Simulation summary

Ru3La4 [#12] was studied in r²SCAN, where its mean Bader charge on lanthanum atoms equals 1.01 e and its mean Bader charge on ruthenium atoms equals -1.35 e.
Within r²SCAN, Ti2FeIr2AgAl2 [P-4m2] is found to have a mean Bader charge on titanium atoms of 1.47 e, a mean Bader charge on iron atoms of -0.51 e, a mean Bader charge on iridium atoms of -2.68 e, a mean Bader charge on silver atoms of -0.74 e and a mean Bader charge on aluminum atoms of 1.83 e.
BaAl4Te7 [Pc] was studied in r2SCAN+rVV10, where its mean Bader charge on barium atoms equals 1.51 e, its mean Bader charge on aluminum atoms equals 1.98 e and its mean Bader charge on tellurium atoms equals -1.35 e.
Within r²SCAN, In3Sr4Si [#25] is found to have a mean Bader charge on strontium atoms of 1.33 e, a mean Bader charge on indium atoms of -1.22 e and a mean Bader charge on silicon atoms of -1.65 e.
Within r²SCAN, Pb2Mg4Cs [#166] is found to have a mean Bader charge on cesium atoms of 0.70 e, a mean Bader charge on magnesium atoms of 1.19 e and a mean Bader charge on lead atoms of -2.74 e.
RuBaSi [#129] was studied in r²SCAN, where its mean Bader charge on barium atoms equals 1.09 e, its mean Bader charge on ruthenium atoms equals -1.01 e and its mean Bader charge on silicon atoms equals -0.08 e.
Ga2Zn2Pd2Mg [#166] was studied in r²SCAN, where its mean Bader charge on magnesium atoms equals 1.62 e, its mean Bader charge on palladium atoms equals -1.13 e, its mean Bader charge on zinc atoms equals 0.24 e and its mean Bader charge on gallium atoms equals 0.08 e.
B2 ZnY [#221] was studied in r²SCAN, where its mean Bader charge on yttrium atoms equals 1.49 e and its mean Bader charge on zinc atoms equals -1.49 e.